DFT results

rock-salt PoSr | DFT-r2SCAN | incompressibility: 31 GPa
CdP2 (I4122) | phonons at Γ and the response to a field (r2SCAN+rVV10) | ε_static as supplied to AMSET: 13.3 | effective phonon energy for polar optical scattering: 19 meV
wurtzite MgSe | DFT-r2SCAN | high-frequency dielectric constant: 4.24 [observed: MgSe (rock-salt, Fm-3m): electronic permittivity 5.95]
forsterite (Mg2O4Si) (Pnma, no. 62) | DFT-HSE06 | computed band gap: 6.7 eV [observed: band gap 7.8 eV (forsterite)]
MoNi4 (I4/m) | PET-OMATPES, in a cluster expansion on structures that the potential relaxed and DFT didn't | order–disorder Tc (MLIP cluster expansion): 1690 K | T for full site disorder (MLIP-based CE): 1720 K | antisite concentration at 1000 K from a cluster expansion fitted to a machine-learned potential: 0.1 % | chemical ordering energy from a cluster expansion fitted to a machine-learning potential: 100 meV per atom
CScTa (R-3m, no. 166) | DFT-r2SCAN | E_f: -0.6 eV per atom
Al2PbS4 (Cccm, no. 66) | HSE06, with r2SCAN's spin-orbit correction | computed energy gap of the photodiode's absorbing layer: 2.90 eV
Ho6S4Zn (Cmcm, no. 63) | Meep, on r2SCAN | wire-grid extinction ratio (ER) at λ = 365 nm: 12.9 dB | transmission of the wire grid at 365 nm: 61 %
CaW2O6 (Pnma) | r2SCANh | average volume per atom: 12 Å³ per atom
Rb2Sb3Te6 (C2/m), (001) surface | r2SCAN+rVV10 | surface formation energy: 0.3 J m⁻²
NY2 (R-3m, no. 166) | linear response in r2SCAN | electron-phonon coupling constant: 0.47
La4Sb3 (I-43d) | r2SCAN+rVV10 | computed band gap: 0.0 eV [observed: band gap 0 eV (anti-Th3P4 type, a metal, no gap)]
InO6Y3 (R-3, no. 148) | DFT-r2SCAN | ρ: 5.48 g/cc | energy relative to the most stable decomposition products: 9 meV per atom | atomisation energy per atom: 6.54 eV per atom
Rh5Cu (P4/mmm) | vdW-DF-cx | net spin moment: 0.0 Bohr magnetons per atom
GeTe3Y4 (Cmmm, no. 65) | r2SCAN+rVV10 | net spin moment: 0.0 Bohr magnetons per atom
SrBi2Te4 (R-3m) | DFT-HSE06 | computed direct band gap: 1.00 eV